Computed values

MoSeTe [P-3m1], sheet, 3 layers by rev-vdW-DF2 -> theoretical smallest direct gap 1.256 eV
Pb6S5Se(100) slab [C2/m], film 19.2 angstroms in thickness by PBE -> theoretical smallest direct gap 0.348 eV